Calculated properties

When the reaction Si3H8(g) + H* → SiH3* + Si2H6(g) (exchange with a surface group; the molecule's Si atom gives one of its own H atoms to the leaving group, and takes the surface's) at a surface Si atom on H-covered Si(001)-2×1, strained by +1.5% in its plane (2.44 nm² cell) is calculated with transition-state theory on r2SCAN+rVV10 (remark: not checked against measurements), the log10 of the reaction rate per free site in s⁻¹ from the gas at 1 Torr and 400 °C is -10.2, the log10 of the reaction rate per free site in s⁻¹ from the gas at 1 Torr and 600 °C is -7.4, the log10 of the reaction rate per free site in s⁻¹ from the gas at 1 Torr and 800 °C is -5.6, the log10 of the reaction rate per free site in s⁻¹ from the gas at 1 Torr and 1000 °C is -4.4, the log₁₀ of the first-order rate constant for reaction from the adsorbed state, in s⁻¹, at 400 °C is -1.2 and the log₁₀ of the first-order rate constant for reaction from the adsorbed state, in s⁻¹, at 600 °C is 2.1. We ran transition-state theory on r2SCAN+rVV10 on the reaction O-Ni(C5H5)* + HCOOH → O-Ni(O2CH)* + CpH (co-reactant's ligand exchange; following O-H* + NiCp2 → O-Ni(C5H5)* + CpH; the grafted Ni is bonded to one O of the surface) on OH-terminated α-cristobalite SiO₂(101), 4.9 single SiOH/nm² (in-plane supercell area 1.63 nm²) (remark: this method missed its lab check on barriers; a barrierless path may exist; a higher saddle may lie on the way; a spin crossing wasn't calculated; the products lie above the transition state) and found that its log10 of the reaction rate per free site in s⁻¹ from the gas at 1 Torr and 100 °C is 0.3, its log10 of the reaction rate per free site in s⁻¹ from the gas at 1 Torr and 200 °C is 0.2, its log10 of the reaction rate per free site in s⁻¹ from the gas at 1 Torr and 300 °C is 0.2, its log10 of the reaction rate per free site in s⁻¹ from the gas at 1 Torr and 400 °C is 0.2, its log₁₀ of the first-order rate constant for reaction from the adsorbed state, in s⁻¹, at 100 °C is 0.7 and its log₁₀ of the first-order rate constant for reaction from the adsorbed state, in s⁻¹, at 200 °C is 3.1. We ran transition-state theory on HSE06-D3(BJ)//r2SCAN+rVV10 with a ωB97M-V cluster correction on the etch step (*Ge)GeH2Cl + HCl(g) → *GeH + GeH2Cl2(g) (HCl breaking the last Ge-Ge back bond) on hydrogen-terminated germanium (111) with one Ge-H bond per top-layer atom (A_cell = 1.25 nm²) (remark: r2SCAN+rVV10 missed its lab check on barriers) and found that its log10 of the reaction rate per free site in s⁻¹ from the gas phase at 1 Torr and 25 °C is -24.9, its log10 of the reaction rate per free site in s⁻¹ from the gas phase at 1 Torr and 250 °C is -12.9, its log10 of the reaction rate per free site in s⁻¹ from the gas phase at 1 Torr and 600 °C is -6.3, its base-10 logarithm of the first-order rate constant in s⁻¹ for reaction of the adsorbed reactant at 25 °C is -18.9 and its base-10 logarithm of the first-order rate constant in s⁻¹ for reaction of the adsorbed reactant at 250 °C is -5.5. We ran transition-state theory on RPBE//r2SCAN+rVV10 on the reaction N-H* + InCp → N-In* + CpH (first ligand exchange) on β-Si3N4(0001) with 6.0 NH2 and 6.0 NH per nm² (1.50 nm² cell) (remark: r2SCAN+rVV10 missed its lab check on barriers) and found that its log10 of the reaction rate per free site (s⁻¹) from the gas phase at 1 Torr and 100 °C is -21.4, its log10 of the reaction rate per free site (s⁻¹) from the gas phase at 1 Torr and 200 °C is -16.6, its log10 of the reaction rate per free site (s⁻¹) from the gas phase at 1 Torr and 300 °C is -13.5 and its log10 of the reaction rate per free site (s⁻¹) from the gas phase at 1 Torr and 400 °C is -11.3.